DFT results

transition-state theory on r²SCAN+rVV10 predicts that the reaction [C4H9S]* + MoO2Cl2 → Cl* + [C4H9S]MoO2Cl at a full inhibitor layer of butanethiol (bound by BuSH → C4H9S* + ½ H2; 5.6 per nm²) on clean TiN(100) (surface cell area 1.78 nm², p = 10 Pa) (remark: not checked against measurements; from a constrained structure, not a true saddle; the reference layer relaxed to a lower form; the top may be a constrained point on the way into the layer; with estimated vibrations) has a Arrhenius activation energy of the reaction from the adsorbed state (400 °C) of 1.53 eV, a log10 of the rate constant of the reaction from the adsorbed state in s⁻¹ (400 °C) of 0.7 and a log10 of the reaction probability per collision (400 °C) of -13.9.

transition-state theory on ωB97M-V//r²SCAN+rVV10 gives the reaction Mo(CO)6 → MoC6O6* (in which the surface's O-H bond parts) on OH-terminated monoclinic HfO2(-111) (2.3 terminal and 2.3 bridging OH nm⁻²) (surface cell area 1.31 nm², p = 10 Pa) (remark: r2SCAN+rVV10 missed its lab check on sticking probabilities) a Arrhenius activation energy of the reaction from the adsorbed state (250 °C) of 0.77 eV, a log10 of the rate constant of the reaction from the adsorbed state in s⁻¹ (250 °C) of 4.3, a log10 of the reverse rate constant in s⁻¹ (250 °C) of 5.9 and a log10 of the forward rate per site in s⁻¹, ignoring the reverse reaction (250 °C) of -0.9.

transition-state theory on HSE06-D3(BJ)//r²SCAN+rVV10 predicts that the reaction MoH2(C5H5)* + H2 → MoH3(C5H5)* + H* (with that H on an atom that held the fragment) on methylated amorphous SiO2 (a model of SiOCH), with 2.8 Si-CH3 and 1.4 OH per nm², carrying the product of O-H* + MoCp2H2 → O-MoH2(C5H5)* + CpH (surface cell area 1.45 nm², p = 10 Pa) (remark: not checked against measurements; one patch of a glass that a learned potential made; the slab may have a lower form; with estimated vibrations) has a Arrhenius activation energy of the reaction from the adsorbed state (250 °C) of 1.36 eV, a log10 of the rate constant of the reaction from the adsorbed state in s⁻¹ (250 °C) of 0.2, a log10 of the reverse rate constant in s⁻¹ (250 °C) of 12.9 and a log10 of the forward rate per site in s⁻¹, ignoring the reverse reaction (250 °C) of -8.6.

transition-state theory on rev-vdW-DF2//r²SCAN+rVV10 gives the reaction SiH2(NEt2)2 → C8H21N2Si* + H* (by C-H scission; SiH2(NEt2)2 = bis(diethylamino)silane) at a full inhibitor layer of butanethiol (bound by BuSH → C4H9S* + ½ H2; 5.7 per nm²) on bare Ru(0001) slab (surface cell area 1.57 nm², p = 10 Pa) (remark: not checked against measurements; a higher saddle may lie on the way; an unconfirmed saddle; the inhibitors move aside, over an unknown barrier; with estimated vibrations) a Arrhenius activation energy of the reaction from the adsorbed state (250 °C) of 3.04 eV, a log10 of the rate constant of the reaction from the adsorbed state in s⁻¹ (250 °C) of -17.8, a log10 of the reverse rate constant in s⁻¹ (250 °C) of 9.8 and a log10 of the reaction probability per collision (250 °C) of -32.7.

transition-state theory on r²SCAN+rVV10 predicts that the reaction Hf(NMe2)4 → C8H23HfN4* + H* (by C-H scission; Hf(NMe2)4 = tetrakis(dimethylamido)hafnium) at a full inhibitor layer of benzenethiol (bound by PhSH → C6H5S* + ½ H2; 2.0 per nm²), less one molecule per cell, on bare W(110) slab (surface cell area 1.48 nm², p = 10 Pa) (remark: not checked against measurements; with estimated vibrations) has a Arrhenius activation energy of the reaction from the adsorbed state (250 °C) of 0.35 eV, a log10 of the prefactor of the reaction from the adsorbed state in s⁻¹ (250 °C) of 13.1, a log10 of the rate constant of the reaction from the adsorbed state in s⁻¹ (250 °C) of 9.7, a log10 of the reverse rate constant in s⁻¹ (250 °C) of 5.7 and a log10 of the reaction probability per collision (250 °C) of 0.0.

transition-state theory on rev-vdW-DF2//r²SCAN+rVV10 gives the reaction Ru(EtCp)* + H2 → RuH(EtCp)* + H* (with that H on an atom that held the fragment) on β-Si3N4(0001) with 6.0 OH and 6.0 NH per nm², carrying the product of O-H* + Ru(EtCp)(NC4H4) → O-Ru(EtCp)* + pyrrole (surface cell area 1.50 nm², p = 10 Pa) (remark: not checked against measurements; the slab has a lower form) a Arrhenius activation energy of the reaction from the adsorbed state (250 °C) of 1.03 eV, a log10 of the rate constant of the reaction from the adsorbed state in s⁻¹ (250 °C) of 3.0, a log10 of the reverse rate constant in s⁻¹ (250 °C) of 8.9 and a log10 of the forward rate per site in s⁻¹, ignoring the reverse reaction (250 °C) of -2.9.

transition-state theory on rev-vdW-DF2//r²SCAN+rVV10 gives the reaction Ru(EtCp)2 → Ru(EtCp)* + EtCp* (Ru(EtCp)2 = bis(ethylcyclopentadienyl)ruthenium) at a full inhibitor layer of imidazole (bound by imidazole → C3H3N2* + ½ H2; 6.1 per nm²) on bare Cu(111) slab (surface cell area 1.48 nm², p = 10 Pa) (remark: not checked against measurements; a surface atom is drawn up, over an unknown barrier; from a constrained structure, not a true saddle; with estimated vibrations) a Arrhenius activation energy of the reaction from the adsorbed state (250 °C) of 4.33 eV, a log10 of the rate constant of the reaction from the adsorbed state in s⁻¹ (250 °C) of -27.8 and a log10 of the reaction probability per collision (250 °C) of -41.5.

transition-state theory on optB88-vdW//r²SCAN+rVV10 predicts that the reaction [C2H6N]* + HfCl4 → Cl* + [C2H6N]HfCl3 at a full inhibitor layer of bis(dimethylamino)dimethylsilane (bound by SiMe2(NMe2)2 → SiC4H12N* + C2H6N*; 1.3 per nm²) on clean c-TaN(100), distorted (surface cell area 1.54 nm², p = 10 Pa) (remark: not checked against measurements; from a constrained structure, not a true saddle; its electronic state is in doubt; the ideal slab's distortion is peculiar to this cell; the true top may be higher; with estimated vibrations) has a Arrhenius activation energy of the reaction from the adsorbed state (250 °C) of 1.25 eV, a log10 of the rate constant of the reaction from the adsorbed state in s⁻¹ (250 °C) of 1.1 and a log10 of the reaction probability per collision (250 °C) of -4.6.

transition-state theory on optB88-vdW//r²SCAN+rVV10 gives the reaction C5H14NSi* + H2O → SiMe3(NMe2) + OH* at a full inhibitor layer of (dimethylamino)trimethylsilane (bound by SiMe3(NMe2) → SiC5H14N* + ½ H2; 2.0 per nm²) on bare Co(0001) slab (surface cell area 1.47 nm², p = 10 Pa) (remark: r2SCAN+rVV10 missed its lab check on layers' densities and losses) a Arrhenius activation energy of the reaction from the adsorbed state (250 °C) of 0.68 eV, a log10 of the rate constant of the reaction from the adsorbed state in s⁻¹ (250 °C) of 5.3, a log10 of the reverse rate constant in s⁻¹ (250 °C) of 1.0, a Arrhenius activation energy of desorption of the gaseous product (250 °C) of 0.91 eV, a log10 of the rate constant of desorption of the gaseous product in s⁻¹ (250 °C) of 8.6 and a log10 of the reaction probability per collision (250 °C) of -5.9.